Task: estimate the DFT-r2SCAN result for tetragonal La2Cu3MnGe4 (P-4m2).
Answer: density of states within about 0.4 eV of the Fermi level 0.296 states/eV per atom, spin polarisation near the Fermi level 14.92 % and largest spin moment on one atom 3.955 μB

Task: estimate the DFT (LDA) result for the (100) surface of BaMoO4 (P21/m) (13.8 Å film).
Answer: theoretical band gap 4.23 eV
Measurements on bulk BaMoO4 (scheelite, I41/a) find an optical gap of 4.3 eV (powder, solid-state synthesis at 900 C, crystallite size 154 nm, UV-Vis absorption).

Q: What does r²SCAN+D3(BJ)-ATM give for a neutral Ti-on-Zr antisite (site 2 of 2) in Zr3Ti2N5 (I4/mmm) (50-atom cell, from the pure elements) (remark: doubtful: it includes the strain energy of another functional's geometry)?
A: The formation energy is 0.14 eV.

Q: What does DFT (LDA) give for a (110)-oriented cubic CsKSiH6 surface (F-43m) (film 11.4 angstroms in thickness) (remark: doubtful: it includes the strain energy of another functional's geometry)?
A: The surface energy is 0.22 J/m2.

Q: What does MACE-MPA-0 (machine-learned potential) give for Fe6Al2B (P-62m)?
A: The formation energy is -0.19 eV/atom.

Task: estimate the DFT-PBEsol result for orthorhombic MgLa2Cu4Si3 (C222).
Answer: density of states within about 0.4 eV of the Fermi level 0.457 states/eV per atom

Task: estimate the DFT-HSE06 result for Ag5In2Sn2 (P-1) (remark: doubtful: it includes the strain energy of another functional's geometry).
Answer: formation energy 0.04 eV/atom

Q: What does DFT-PBEsol give for a (110)-oriented tetragonal Y4RuNi3 surface (P4/mmm) (film 7.1 angstroms in thickness)?
A: The surface energy is 1.44 J/m2.

Task: estimate the PET-OMat-S (machine-learned potential) result for the Sn_Al defect (site 1 of 3) in orthorhombic FeAl6 (Cmcm) (site fraction 1/24).
Answer: substitution energy 1.06 eV

Q: What does WC give for monoclinic Cd2Zn4S3Se3 (Cm)?
A: The hole mass (harmonic mean over directions) is 0.249 m_e.

Q: What does DFT-r2SCAN give for a (110)-oriented monoclinic SrV3O8 surface (C2/m) (film 9.3 angstroms in thickness)?
A: The largest spin moment on one atom is 0.621 μB.

Task: estimate the HISS+SOC result for a (110) thin film of BeGeN2 (thickness ≈ 7 Å, indices referred to the ordered cell, Mg substituted for the outermost Be).
Answer: theoretical band gap 3.20 eV

Q: What does DFT-HSE06 give for a neutral vanadium-on-Nb antisite in cubic NbVMo2 (Fm-3m) (32-atom cell, chemical potentials of the pure elements) (remark: doubtful: it includes the strain energy of another functional's geometry)?
A: The formation energy is 0.07 eV.

Q: What does rVV10 give for 1T-silicon ditelluride (remark: doubtful)?
A: The density of states within about 0.4 eV of the Fermi level is 0.514 states/eV per atom.

Task: estimate the DFT-PBEsol result for a (010)-oriented orthorhombic Cu5Zn6 surface (Immm) (film 9.4 angstroms in thickness).
Answer: work function 4.43 eV

Q: What does HSE12s give for the Zr_Ti defect in MoSi2-type Ti2Pd (site fraction 1/18)?
A: The density of states within about 0.4 eV of the Fermi level is 0.546 states/eV per atom.